DFT results

bare diamond(100), with symmetric dimers (2×1), Mo atom (bonded to 2 O and 2 Cl, and to 2 C of the surface) of intact adsorbed MoO2Cl2, coverage 0.99 per nm² / HSE06 ΔSCF on r2SCAN+rVV10 geometries (remark: its lab check passed, but had no case like this; partly dissociated, with a bond stretched by over 18%; its calibration, in a metal, may not carry over; less sure, as electrons probably drifted into a level that the hole pulls down; less sure for a transition metal in a compound) / core-level Mo 3d5/2 binding energy (from the vacuum level of the adsorbate-free surface, calibrated to one measured line): 236.94 eV
a-SiO2 terminated by OH at an areal density of 4.1 nm⁻², band of the Si-O stretch of OH bonded to Si (mixed with the motion of the slab's own bonds; the lower in wavenumber of 2 such; 3 modes per cell), cell area 1.5 nm² / DFT-PBEsol (remark: one small patch, and a learned potential made the glass) / mean length of the stretching bonds: 1.637 Å
PbS in Fm-3m, cleavage along the (111) plane, cut with steps, periodic cell with sides 8.45 and 8.45 Å and included angle 60° / HSE06 on r2SCAN geometries (remark: not checked against measurements; may depend on the slab's thickness; may be of another magnetic state) / relaxed work of separation (both faces together, for the lowest structure found in r2SCAN): 0.608 J/m²
GaInO4Zn in R3m, V_O, ordered model, O site with 3 Ga and 1 Zn neighbors, q = +2, defect density 1e20 cm⁻³, without phonon-carrier scattering / r2SCAN + T-matrix and Boltzmann transport (remark: this method missed its lab check on dopants that give free carriers; the defect's scattering is probably a little low; the change in the bonds probably reaches beyond the atoms calculated; the real, disordered material conducts heat much less well; a lower structure may have been missed; this charge state may not be the stable one) / lattice thermal conductivity at 300 K (along c): 15.3 W/(m K)
LaF3(0001), ligand transfer F* + TiCl4 → Cl* + TiFCl3, which hands Cl to a top La atom (originally bonded to 9 F; already with 2 Cl in place of as many F), 1.33 nm² cell / RPBE//r2SCAN+rVV10 (remark: not checked against measurements) / adsorption energy before reaction (negative if bound): 0.29 eV
zinc-blende ZnS(110) at one H2S per top Zn, of which 1/3 have split into SH and H, N atom (in C2H8N, which has no bond to the surface; bonded to 2 H and 2 C; donating 2 H bonds to S) of reacted HNMe2 (turned into C2H8N (with H from the slab, with no bond to the surface)), adsorbed at a surface density of 0.82 × 10¹⁴ per cm² / PBEsol ΔSCF on r2SCAN+rVV10 geometries (remark: its lab check passed, but had no case like this; the surface is metastable, as it has a lower form; other products may be lower) / core-level N 1s binding energy (from the vacuum level of the adsorbate-free surface, calibrated to one measured line): 406.67 eV
Hf on Cu's site in amorphous Cu50Ta50, mean over sites / RPBE on r2SCAN geometries (remark: not checked against measurements; a learned potential made the glass; only 2 sites gave a value) / substitution energy (against bulk Hf and bulk Cu): 0.60 eV
gallium zinc oxide (amorphous, 5 Ga per 1 Zn), Zn atom (bonded to 4 O; to 5 O without the defect; 3.60 Å from the defect) at an O vacancy with one H 2.0 Å away (charge -1; as H on metal; the missing O was bonded to 3 Ga; the metals nearest to the vacant site are Ga at 1.2 Å, Ga at 1.5 Å, Ga at 2.9 Å, Ga at 3.3 Å and Ga at 3.5 Å) / DFT (r2SCAN) (remark: such values missed their lab check; a learned potential made the glass; metals trap two of the electrons; includes a lasting rearrangement of the glass) / quadrupole coupling C_Q of ⁶⁷Zn: 24.8 MHz / field-gradient asymmetry η: 0.58
Au in Fm-3m, diffusion of interstitial F / r2SCAN+rVV10 + harmonic transition-state theory on rescaled r2SCAN geometries and vibrations (remark: not checked against measurements; most of the impurity would be trapped at vacancies, so a measured diffusivity would be lower) / log10 of the diffusivity in m²/s (100 °C): -11.4 / log10 of the diffusivity in m²/s (400 °C): -9.3 / log10 of the diffusivity in m²/s (800 °C): -8.2 / activation energy of diffusion (Arrhenius slope at 400 °C): 0.36 eV / log10 of the diffusion prefactor D0 in m²/s (400 °C): -6.6
amorphous In-Ga oxide (In:Ga = 1:2), Ga atom (bonded to 4 O; 2.61 Å from the defect) at interstitial H (charge -1; as a hydroxyl; nearest metals Ga at 2.4 Å, Ga at 2.6 Å, In at 2.7 Å, Ga at 2.9 Å and In at 2.9 Å) / DFT (r2SCAN) (remark: such values missed their lab check; a learned potential made the glass; metals trap two of the electrons, and in HSE06 such forms are almost never as stable as charge +1; includes a lasting rearrangement of the glass) / quadrupole coupling C_Q of ⁷¹Ga: 20.6 MHz / field-gradient asymmetry η: 0.46
amorphous In-Ga-Zn oxide (In:Ga:Zn = 1:3:2), O atom (bonded to 1 In, 2 Ga and 1 Zn; 3.80 Å from the defect) at interstitial H (charge +1; as a hydroxyl; nearest metals Ga at 2.4 Å, Ga at 2.5 Å, Ga at 2.5 Å, Zn at 2.6 Å and In at 3.1 Å) / LAK on r2SCAN geometries (remark: such values missed their lab check; a learned potential made the glass) / quadrupole coupling C_Q of ¹⁷O: -2.29 MHz
amorphous HfO2 with 6.7 OH per nm², surface O atom (bonded to 3 Hf, and to B of the adsorbate; 3.6 Å below the adsorbate-free surface's top heavy atom) beside intact adsorbed BH3, coverage 0.84 per nm² / r2SCAN ΔSCF on r2SCAN+rVV10 geometries (remark: its lab check passed, but had no case like this; one small patch, and a learned potential made the glass) / core-level O 1s binding energy (from the vacuum level of the adsorbate-free surface, calibrated to one measured line): 535.83 eV / core-level O 1s binding-energy shift (relative to the substrate's own line): 1.48 eV / initial-state part of the O 1s shift (relative to the substrate's own line): 1.08 eV / final-state (screening) part of the O 1s shift (relative to the substrate's own line): 0.40 eV
clean Si(100)-p(2×2) buckled-dimer surface after addition of 5.1 Br atoms per nm², recoil ejection of Br from the surface, single trajectory, topmost Br bonded to 1 surface Si atom and given 4.966 eV of kinetic energy along the outward normal, 1.18 nm² supercell, T = 0 K / r2SCAN molecular dynamics / rise of the Br (at 16.03 fs): 0.54 Å / rise of the Br (at 34.46 fs): 1.07 Å / rise of the Br (at 52.82 fs): 1.51 Å / rise of the Br (at 80.64 fs): 2.03 Å / rise of the Br (at 112.44 fs): 2.50 Å / rise of the Br (at 152.18 fs): 3.02 Å
cerium-doped ZrO2 in the polar Pca2_1 phase, Ce on 6.25% of cation sites, on a (001) polar-phase template at +2% epitaxial strain, in its own energetically favored orientation, one Zr30Ce2O64 quasirandom configuration / DFT (r2SCAN) (remark: not checked against measurements) / theoretical band gap (counting any defect levels): 2.3 eV
bare (001) surface of C54-TiSi2, C atom (bonded to H, 2 C and Ru, and to Ti of the surface) of intact adsorbed RuCp2, adsorbed at a surface density of 0.64 × 10¹⁴ per cm² / PBEsol ΔSCF on r2SCAN+rVV10 geometries (remark: its lab check passed, but had no case like this; the thin slab distorts; the surface is metastable, as it has a lower form; partly dissociated, with a bond stretched by over 18%; a bond of the surface opens) / core-level C 1s binding energy (from the Fermi level, calibrated to one measured line): 284.54 eV
N3Ta4 in I4/mmm, Mn-on-Ta substitution (MnTa), vacancy-ordered rock-salt structure, lowest-energy inequivalent site / PBEsol on r2SCAN geometries (remark: not checked against measurements) / solution energy (against bulk Mn and bulk Ta): 1.56 eV